We ran r2SCAN with HSE06 band edges on VSi2/Si(110), with S segregation (remark: this method failed its lab check) and found that its electron barrier is 0.37 eV and its hole barrier is 0.75 eV.
When the Ca(111)/rock salt-type KBr(001) interface is calculated with r2SCAN+rVV10 with HSE06 band edges, the electron barrier is 0.80 eV.
When ErSi/SiGe(110) is calculated with r2SCAN with HSE06 band edges (remark: 4f levels left out), the electron barrier is 0.70 eV and the hole barrier is 0.33 eV.
We ran r2SCAN with HSE06 band edges on Y3Si5 on Si(001), with segregated Ag (remark: this method failed its lab check) and found that its electron barrier is 0.30 eV and its hole barrier is 0.82 eV.
When ZrSi2/InAlAs2(001) is calculated with r2SCAN with HSE06 band edges (remark: this method failed a lab check: a barrier's change between two contacts on one III–V crystal; this method failed a lab check: a barrier's change between two nitrides or other such compounds on Si or Ge), the electron barrier is 0.43 eV and the hole barrier is 0.93 eV.
We ran r2SCAN+rVV10 with HSE06 band edges on the tetragonal Ba2Nb5O9(001)/tetragonal Ba4Sb2O(001) interface (remark: this method failed a lab check: a barrier's change between two metals on one substrate) and found that its electron barrier is 1.28 eV and its hole barrier is -0.32 eV.
When the α2-Ti3Al(10-10)/monoclinic Ta2O5(100) interface is calculated with r2SCAN+rVV10 with HSE06 band edges (remark: this method failed a lab check: a barrier's change between two metals on one substrate), the electron barrier is 0.47 eV and the hole barrier is 4.21 eV.
When Ga on Si is measured, the Schottky barrier for electrons is 0.72 eV (C-V). When Ga on Si(111) is calculated with r2SCAN with HSE06 band edges, the electron barrier is 0.79 eV and the hole barrier is 0.33 eV.
When the orthorhombic ScSi(010)/trigonal ThCu2P2(10-11) interface is calculated with r2SCAN+rVV10 with HSE06 band edges (remark: this method failed a lab check: a barrier's change between two metals on one substrate), the electron barrier is -0.07 eV and the hole barrier is 0.41 eV.
When VIr3/3C-SiC(110) is calculated with r2SCAN with HSE06 band edges (remark: this method failed its lab check), the electron barrier is 0.65 eV and the hole barrier is 1.57 eV.
We ran r2SCAN+rVV10 with HSE06 band edges on the TiN(110)/monolayer PtSe2 contact (remark: the sheet didn't stay whole; this method failed a lab check: a barrier's change between two contacts, against spectra) and found that its electron barrier is 0.801 eV and its hole barrier is 0.94 eV.
We ran r2SCAN+rVV10 with HSE06 band edges on the hexagonal Sc5Si3(0001)/rhombohedral Al2O3(0001) interface (remark: this method failed a lab check: a barrier's change between two metals on one substrate) and found that its electron barrier is 3.22 eV and its hole barrier is 4.97 eV.
When GdSi on GaAs(001) is calculated with r2SCAN with HSE06 band edges (remark: this method failed a lab check: a barrier's change between two contacts on one III–V crystal; this method failed a lab check: a barrier's change between two nitrides or other such compounds on Si or Ge; 4f levels left out), the electron barrier is 0.46 eV and the hole barrier is 0.77 eV.
When Tl/β-Ga2O3(001) is calculated with r2SCAN with HSE06 band edges (remark: this method failed its lab check), the electron barrier is 0.78 eV and the hole barrier is 3.40 eV.
We ran r2SCAN on PtSi(110)/Si(111) junction with Co replacing Pt at the interface (1.3×10¹⁴ per cm²) (remark: an idealized interface; this method failed its lab check) and found that its electron barrier is 0.44 eV and its hole barrier is 0.33 eV.
When the cubic LaH2(111)/cubic BaSe(100) interface is calculated with r2SCAN+rVV10 with HSE06 band edges (remark: this method failed a lab check: a barrier's change between two metals on one substrate), the electron barrier is 0.01 eV and the hole barrier is 2.66 eV.